crystal & space group & system & functional & remark & result \\
\hline
near-interfacial V_O in an amorphous Al2O3/InGaZnO4 bilayer, both layers amorphous & - & 1.5 angstroms inside the InGaZnO4 (amorphous) from interface 1 & HSE & one site in one model; shallow levels aren't counted; a nearby site is lower; a lower state of another sort isn't counted; a lower structure may be missing & thermodynamically stable charge state for all Fermi levels in the gap of amorphous InGaZnO4 2 e \\
rutile TiO2 supercell (8 formula units) containing 2 interstitial H plus 2 Ga substituting for Ti & - & most stable configuration found, cell and ions fully relaxed, P1 symmetry, ideal rutile axes (a ≤ b) & GGA-PBEsol & not checked against measurements & lattice constant a 4.514 angstrom; cell length b 4.730 angstrom; c 2.945 angstrom; volume per f.u. 31.42 Å3; maximum deviation of the cell angles from 90° 1.7 ° \\
180°-twisted (antiparallel) SnS2 bilayer whose stacking slides from AbC AcB to AbC BaC & - & out-of-plane pressure of 4 GPa, stacking labeled bottom to top, anions in uppercase & optB86b-vdW & not checked against measurements; sensitive to the choice of valence shells & FK-model line energy of a shear stacking boundary 1.288 eV/nm; tensile domain-wall energy per unit length in the FK model 2.087 eV/nm; width of a tensile stacking boundary according to the Frenkel-Kontorova model 3.23 nm \\
hcp Co & P63/mmc & Ge on Co's site next to a vacancy of Co, in the lowest form on its migration path & RPBE & a rival form or path lies close; this method missed its lab check & lowest eigenvalue of the elastic dipole tensor (positive for lattice expansion) -1.0 eV; middle principal value of the elastic dipole tensor Pij (positive = expands the crystal) -0.4 eV; largest eigenvalue of the defect force-dipole tensor (positive when the defect expands the lattice) -0.2 eV \\
aqueous conversion of [Mn(C2H4NO2)(H2O)4]⁺ (octahedral, sextet, ligand bound by 1 amine N and 1 carboxyl O) to [Mn(C2H4NO2)(H2O)5]⁺ (capped trigonal prismatic, sextet, ligand bound by 1 amine N and 1 carboxyl O) & - & balanced by liquid water; ligand, in any protonation state: glycinate & r2SCAN-D4/SMD//B3LYP-D4 with no outer waters & not checked against measurements & ΔG°(25 °C) 16.9 kJ mol⁻¹ \\
TiAl3 & I4/mmm & Cl trapped at a vacancy of Al, the lowest of the inequivalent Al sites, Cl next to 4 Ti and 8 Al, including the vacancy's formation, Cl taken from HCl with release of H2, removed Al referred to the pure element & RPBE on rescaled r2SCAN geometries & not checked against measurements & E_sol (no ZPE) 2.47 eV; E_sol incl. r2SCAN ZPE 2.46 eV \\
gas-phase ion-pair formation e⁻ + Ga(MeCp) → Ga⁺ + MeCp⁻ + e⁻ & - & - & r2SCAN-D4//ωB97X-D3(BJ) & not checked against measurements & reaction threshold energy from thermochemistry at 0 K 8.12 eV \\
intermediate in the aqueous cleavage of the Ge-N bond of Ge(OH)3-NH2 (a cluster model of the oxidised surface of a nitride of Ge) by H3PO4 & - & 3 further explicit waters, etchant at 1 mol/L, associative path; at this point: adduct & ωB97M-V/SMD//B3LYP-D4 & - & WBI of the Ge–N bond to the leaving group 0.47; IAO charge on the central Ge atom 1.72 e; net atomic charge of the leaving N from IAO population analysis -0.75 e \\
gas-phase negative ion formation via e⁻ + CoH(CO)2 → Co(CO)2⁻ + H & - & - & B2GP-PLYP-D3(BJ)//ωB97X-D3(BJ) & not checked against measurements; a ground state's spin is unsure & reaction threshold energy from thermochemistry at 0 K 1.70 eV \\
a-SiO2 slab with 4.1 surface OH per nm² & - & reaction Mo(CO)6 → Mo(CO)5* + CO at a full inhibitor layer of trimethoxy(propyl)silane (bound by Si(nPr)(OMe)3 + H* → SiC5H13O2* + CH4O; 2.8 per nm²), simulation cell cross-section 1.45 nm² & HSE06-D3(BJ)//r2SCAN+rVV10 & not checked against measurements; from a constrained structure, not a true saddle; one patch of a glass that a learned potential made; the slab has a lower form & ETS relative to the separated reactants 3.56 eV; Ea from the adsorbed state 4.08 eV; ΔE‡ shift of the TS level by the inhibitor (inhibited − uninhibited, best site on each) 3.31 eV \\
gas-phase abstraction Pt(MeCp)(CH3)3 + NH2 → Pt(cyclo[C(CH2)CHCHCHCH])(CH3)3 + NH3 & - & - & ωB97X-D3(BJ) & - & net atomic charge of Pt in the first product by Hirshfeld partitioning 0.49 e; newly formed N–H bond distance in product 2 1.01 angstrom; Mayer bond index for the N-H bond formed in the second product 1.00; Hirshfeld partial charge q(N) in the second product -0.33 e \\
gas-phase reaction AlMe3 + H2S → AlMe2(SH) + CH4 & - & - & ωB97M(2)//PBE0-D3(BJ) & not checked against measurements & ΔrH(298 K) -122.2 kJ mol⁻¹ \\
a Si dangling bond (backed by three O) near the interface of SiO2 on Si0.75Ge0.25(001) strained to Si & - & 3.6 Å into the amorphous SiO2 from interface 2, total charge 0, reaction: Si-H + H′2 → Si-H′ + HH′ & r²SCAN & one path at one site in one model; only H's modes are counted; the same calculation in HSE06 missed its lab check & ΔE_ZPE‡ (forward, H) -0.014 eV; ZPE correction to the forward barrier (D) -0.010 eV; zero-point shift of the backward barrier, protium 0.055 eV; ΔE_ZPE,rev (D) 0.039 eV; zero-point energy correction to the reaction energy, with hydrogen -0.069 eV; zero-point energy contribution to ΔE of reaction, with deuterium -0.049 eV \\
gas-phase electron-impact dissociative ionization (CF3CO)2O + e⁻ → CF3CO2⁺ (weakly bound complex) + CF3CO + 2e⁻ & - & parent molecule: trifluoroacetic anhydride & PBE0-D3(BJ)//ωB97X-D3(BJ) & - & reaction threshold energy from thermochemistry at 0 K 11.39 eV \\
amorphous In-Ga-Zn oxide (In:Ga:Zn = 4:2:3) & - & O atom (bonded to 4 In at 2.18 to 2.31 Å), defect-free, quenched sample 3 & HSE06 on r2SCAN geometries & such values missed their lab check; a learned potential made the glass & electric quadrupole coupling constant C_Q of the O-17 nucleus -2.40 MHz \\
gas-phase dissociative ionization e⁻ + MoCl3(NCMe) → MoCl2(NCMe)⁺ (rearranged) + Cl + 2 e⁻ & - & NCMe: acetonitrile & ωB97M-V//ωB97X-D3(BJ) & not checked against measurements & reaction threshold energy from thermochemistry at 0 K 10.51 eV \\
the gas-phase ligand exchange MoF5 + BH3 → MoHF4 + BH2F & - & - & CCSD(T)//ωB97X-D3(BJ) & not checked against measurements & reaction enthalpy ΔHr (298 K) -64.9 kJ mol⁻¹ \\
hexagonal gallium nitride & - & tin–oxygen complex (Sn_Ga–O_N), q = 0 & r²SCAN & - & mean Bader charge per atom for 2 Ga atoms lying 2.2 Å from the defect center 1.64 e; Bader effective charge of an individual Ga atom at a distance of 2.3 Å from the defect center 1.66 e; mean Bader charge per atom for 2 N atoms lying 2.9 Å from the defect center -1.61 e; mean Bader charge per atom for 2 N atoms lying 3.0 Å from the defect center -1.62 e; Bader effective charge of an individual Ga atom at a distance of 3.1 Å from the defect center 1.61 e; mean Bader charge per atom for 2 N atoms lying 3.2 Å from the defect center -1.61 e \\
3C-SiC (F-43m) with Ga on 6.25% of the C sites (3.0×10²¹ cm⁻³) & - & periodic array of neutral dopants, at the undoped r2SCAN lattice, no spin-orbit coupling & LAK on r2SCAN geometries & not checked against measurements; its carriers are neither clearly free nor bound; the valence band edge is ill-defined & calculated mean energy of the majority-spin Ga p level in the gap (above the valence band edge) 0.87 eV; calculated bottom of the majority-spin Ga p level in the gap (above the valence band edge) 0.47 eV; calculated top of the majority-spin Ga p level in the gap (above the valence band edge) 1.28 eV; electron occupancy of the spin-up (majority) Ga p level in the gap 93 %; share on Ga of the majority-spin Ga p level in the gap 31 % \\
amorphous In-Ga-Zn oxide (In:Ga:Zn = 2:1:1) & - & O atom (bonded to 3 In and 1 Ga; 2.74 Å from the defect) at an O vacancy holding two H (charge 0; as two H on metals; the missing O was bonded to 4 In; nearest metals In at 1.9 Å, In at 2.4 Å, In at 2.6 Å, In at 3.5 Å and In at 3.6 Å) & r²SCAN & such values missed their lab check; a learned potential made the glass; includes a lasting rearrangement of the glass; the sign means little, as η is near 1 & electric quadrupole coupling constant C_Q of the O-17 nucleus 2.45 MHz; η (EFG) 0.91 \\
AuGeY & P63mc & cell and coordinates from the r²SCAN meta-GGA & LAK & - & G/A (ballistic) across (0001) 0.0312 ×10¹⁵ S/m²; G/A (ballistic) across (10-10) 0.0581 ×10¹⁵ S/m²; G/A (ballistic) across (11-20) 0.0585 ×10¹⁵ S/m²; G/A (ballistic) across (10-11) 0.0536 ×10¹⁵ S/m² \\
SiO2 on Si(001) (model 2) & - & O atom (bonded to 2 Si at 1.64 to 1.66 Å with an angle of 137°; 2.9 Å from the defect's centre; 1.2 Å into the amorphous SiO2 from the interface) at a regular Si-Si bond with added NH (charge 0; 1.4 Å into the Si from the interface) in a stack & HSE & one small model of the interface & O IAO charge (ground state) -0.90 e \\
Si3N4 on the polar faces of GaN & - & N atom (bonded to 1 H at 1.03 Å, 2 Si at 1.84 to 2.10 Å and 1 Ga at 2.03 Å; 3.4 Å from the defect's centre; 1.4 Å into the amorphous Si3N4 from the interface at the Ga face (0001) of GaN) at a Ga dangling bond (backed by three N) (charge -1; 0.5 Å into the GaN from the interface at the Ga face (0001) of GaN) in a stack & HSE & one small model of the interface; the defect has rebonded away from its first site & N IAO charge (ground state) -0.86 e \\
ordered Hf0.5Zr0.5O2 & Pc & zirconium vacancy defect (Vac_Zr), spin magnetic moments of 0 and 1 μB in charge states -2 and -3, respectively, metastable in charge state -3 & r²SCAN & one charge is never the lowest (negative U); one vibration describes it poorly; from an extrapolated curve; such values missed their lab check & Huang–Rhys factor for lattice relaxation after the charge-state change -3 → -2, evaluated in charge state -2 22; Huang–Rhys factor for lattice relaxation after the charge-state change -2 → -3, evaluated in charge state -3 87 \\